{"compound": "Sc4CGa2", "space_group": "I4/mmm", "method": "DFT-PBEsol", "volume per atom [Å3/atom]": 18.8}
{"compound": "cubic SrCaFePbO6", "space_group": "F-43m", "method": "AM05", "density of states within about 0.2 eV of the Fermi energy [states/eV per atom]": 0.385, "spin polarization near E_F [%]": -71.06, "maximum local spin moment [Bohr magnetons]": 2.824}